DFT results

We ran r2SCAN on ScRuGa₂ (No. 11) and found that its worst-axis resistivity scaling figure of merit ρ0 × λ is 24.6 ×10⁻¹⁶ Ω m².
When WMoCr₄ (No. 216) is calculated with r2SCAN, the volume-specific absorption cross-section σ_abs/V of a small sphere in H₂O (400–700 nm) is 8.1 μm²/μm³ and the volume-specific absorption cross-section σ_abs/V of a small sphere in H₂O (700–1350 nm) is 3.2 μm²/μm³.
We ran r2SCAN on Cu₃Au₂Al (No. 65) and found that its formation energy is -0.1 eV/atom.
We ran r2SCAN+rVV10 shifted to the HSE06 gap on KGdS₂ (No. 166) and found that its long-wavelength index of refraction is 2.18, its clamped-ion dielectric permittivity ε(∞) is 4.76, its n at 589 nm is 2.29, its Δn(λ → ∞) is 0.115, its 589 nm birefringence is 0.148 and its constringence is 14.
We ran r2SCAN on Cs₂BaV₂O₇ (No. 166) and found that its formation energy is -2.7 eV/atom.
When BaCa₃Pt (No. 221) is calculated with r2SCAN, the interband imaginary permittivity ε″ at 3 eV is 4.9 and the interband imaginary permittivity ε″ at 5 eV is 3.1.
We ran r2SCAN on Ba₄MgZn₃ (No. 123) and found that its unscreened Drude plasma energy is 4.15 eV, its lowest unscreened intraband plasma energy over electric-field directions is 3.96 eV, its lowest plasmon excitation energy is 8.13 eV, its LSPR quality factor −ε′/ε″ (λ = 633 nm) is 0.10, its solar energy absorption of an opaque layer is 38 % and its luminous transmittance of a 10 nm thick film is 33 %.
When C₁₃H₁₀Cl₂O₃ (No. 2) is calculated with r2SCAN+rVV10, the electron effective mass me* at 14° to [011̄] is 3.5 m_e, the electron effective mass at 13° from the a axis is 9.2 m_e and the electron effective mass me* at 11° to [011] is 21 m_e.